amorphous InGaZnO4 quenched at 3 K/ps, Zn atom (bonded to 4 O; 3.28 Å from the defect) at interstitial H (charge -1; as a hydroxyl; nearest metals Ga at 2.4 Å, In at 2.5 Å, In at 2.8 Å, In at 3.2 Å and Zn at 3.3 Å) by LAK on r2SCAN geometries (remark: such values missed their lab check; a learned potential made the glass; it may ionize in a larger cell; metals trap two of the electrons, and in HSE06 such forms are almost never as stable as charge +1; includes a lasting rearrangement of the glass) => quadrupole coupling C_Q of ⁶⁷Zn -26.8 MHz